DFT results

With r2SCAN+U, we obtain for Ba3Co2FeO8 in P21/m a theoretical density of 6.06 g/cm^3 and an E_compound − E_competing phases of 34 meV/atom.